First-principles data

Within r2SCAN+D4, SiH2Se (Cm) is found to have a cell volume per atom of 19.0 Å³ per atom.

Within DFT (r2SCAN), Sr2AgO3 (Immm) is found to have a cell volume per atom of 15.7 Å³ per atom.

K2VAs2 (Ibam) was studied in DFT (r2SCAN), where its cell volume per atom equals 30.0 Å³ per atom.

Rb3Na2Ni2F12 (Cm) was studied in r2SCAN+U, where its cell volume per atom equals 15.0 Å³ per atom.